First-principles data

According to optB86b-vdW, iron-site cobalt ($\mathrm{Co_{Fe}}$) in tetragonal NiPt$_2$Fe (P4/mmm) (25% Co) has a density of states within about 0.4 eV of the Fermi level of 1.079 states/eV per atom, a spin polarisation near the Fermi level of -48.54 %, a net spin moment of the cell of 17.21 μB and a largest spin moment on one atom of 3.053 μB.
At the HSE06 level, a tetragonal CoTi$_4$Ge$_3$(101) slab (I4/mcm) (11.0 Å film) shows a density of states within about 0.2 eV of the Fermi level of 0.536 states/eV per atom.
At the SevenNet-0 (machine-learned potential) level, a monoclinic GaCuPt$_4$(100) slab (C2/m) (11.0 Å film) shows a surface energy of 1.54 J/m2.
According to HSE06, the (10-11) surface of HfNi6Ge6 (P6/mmm) (7.6 Å film) (remark: doubtful: it includes the strain energy of another functional's geometry) has a surface energy of 1.39 J/m2.
At the OFR2 level, MgCr5Se8 (F-43m) shows a spin polarisation near the Fermi level of 99.85 % and a largest spin moment on one atom of 3.649 μB.
At the r2SCAN level, a (101) film of TaRu3Ge2 (about 11 Å thick (on the ordered crystal's own axes), with Pd for the outermost Ru) shows a computed band gap of 0.00 eV.
According to PBEsol, a neutral missing nickel atom ($\mathrm{v_{Ni}}$) (site 3 of 3) in tetragonal Al$_4$Ni$_5$Zr (P4/mmm) (40-atom cell) has a density of states within about 0.4 eV of the Fermi level of 0.567 states/eV per atom.
At the r²SCAN+SOC level, silver-site mercury ($\mathrm{Hg_{Ag}}$) in cubic InAgCa$_2$ (Fm$\bar{3}$m) (1 in 8) shows a density of states within about 0.4 eV of the Fermi level of 0.575 states/eV per atom.
According to HSE06, Ta6W5Mo (Immm) has a computed band gap of 0.00 eV.
At the HSE06 level, the (010) surface of KGeF3 (P21/m) (11.2 Å film) shows an ionization potential of 6.79 eV.
At the HSE06 level, the (010) surface of NiWO4 (P2/c) (5.6 Å film) (remark: not the ground state) shows a magnetic moment of 0.33 μB/atom.
At the HISS level, a tetragonal AlZnCuNi(110) slab (P4mm) (8.2 Å film) shows a computed band gap of 0.00 eV.
At the PBEsol level, gold-site calcium ($\mathrm{Ca_{Au}}$) (next to 10 Au and 2 Sn) in rhombohedral SnAu$_5$ (R32) (1 in 20) shows a lattice constant a of 5.145 Å, a lattice constant c of 14.35 Å, a mean distance from the doped site to its 12 nearest neighbours of 3.006 Å and a change in volume per atom of 2.013 %.
At the r²SCAN+D3(BJ)-ATM+SOC level, a tetragonal NbTa$_2$ZrN$_4$(110) slab (P4mm) (4.4 Å film) shows a work function of 2.89 eV.
At the PBEsol level, HfNbZr2Ti4As4 (Amm2) shows a formation energy of -0.95 eV/atom.
At the PBEsol level, Mg substituting for In in HfPd2In (P4/mmm) (under +1.6% of biaxial strain in the (001) plane (on the ordered crystal's own axes), 1 in 8) shows a lattice constant a of 3.401 Å, a lattice constant c of 6.201 Å, a mean distance from the doped site to its 14 nearest neighbours of 3.062 Å and a change in volume per atom of -0.100 %.
According to PBEsol, a monoclinic Co$_2$Ir(001) slab (C2/m) (5.8 Å film) has a mean distance to the nearest neighbour of 2.457 Å, a distance between the film's outermost nuclei of 4.079 Å and a shortest distance between two atoms of 2.432 Å.
According to r2SCAN, nickel-site lithium ($\mathrm{Li_{Ni}}$) in monoclinic NiPt$_2$Co$_3$Fe$_2$ (C2) (1 in 4) (remark: doubtful: it includes the strain energy of another functional's geometry) has a substitution energy of -0.04 eV.
According to PBEsol, monoclinic GaAl$_3$Ge$_2$O$_{10}$ (Cm) has a formation energy of -2.41 eV/atom.
According to LDA, an orthorhombic InNi$_2$Te(100) slab (Pbcm) (7.9 Å film) has a computed band gap of 0.00 eV.
According to WC, silicon-site iron ($\mathrm{Fe_{Si}}$) in cubic Cr$_3$Si (trichromium silicide) (Pm$\bar{3}$n) (25% Fe) has a density of states within about 0.4 eV of the Fermi level of 0.855 states/eV per atom, a spin polarisation near the Fermi level of 1.47 %, a net spin moment of the cell of 2.152 μB and a largest spin moment on one atom of 1.594 μB.
According to HISS, orthorhombic Fe$_2$ScCP (Cmcm) has a density of states within about 0.4 eV of the Fermi level of 0.282 states/eV per atom.
According to r2SCAN, a neutral S vacancy (next to 4 Zn) in CdZn2S2Se (P63mc) (48-atom cell, from the pure elements) has a formation energy of 3.93 eV.
At the PBEsol+D3 level, H substituting for O (2-fold site) in Ba3CaGe2O8 (P-3m1) (1 in 16) shows a computed widest gap near the Fermi level of 3.271 eV and a computed gap between filled and empty levels of 0.402 eV.